Simulation summary

[GGA-PBEsol] OH-terminated α-cristobalite SiO2(101) with 4.9 single Si-OH groups per nm², band of the bend of OH bonded to In and Si (one mode per cell) at the reacting site after the step O-SiMe3* + InMe3 → O-InMe2* + SiMe4 (earlier: SiMe3(NMe2) binds at O-H and loses NMe2 as HNMe2), supercell cross-section 1.6 nm² (remark: not checked against measurements; another conformer than in r2SCAN+rVV10; the product may have lower forms; rough, from few k-points): sum of the two in-plane components of the infrared intensity per cell = 65 km/mol